DFT results

formula	case	functional	remark	result
clean Ge(100)-p(2×2) surface with asymmetric dimers	surface Ge atom (bonded to 3 Ge, and to Ga of the adsorbate; 0.3 Å below the adsorbate-free surface's top heavy atom) beside reacted GaMe3 (split into C2H6Ga (on Ge) and CH3 (on Ge)), θ = 0.78 nm⁻²	r²SCAN on r²SCAN+rVV10 geometries	other products may be lower	Bader charge of Ge (ground state) -0.14 e; Bader charge of Ge (with the core hole, counting its charge) -0.45 e
quartz-type germania	boron on the germanium site, charge -1, atom: Ge with 4 O at 1.72 to 1.78 Å, 2.9 Å from the defect	r2SCAN	-	Bader charge of Ge (ground state) 2.51 e; change in the Bader charge of Ge (from the perfect crystal) -0.01 e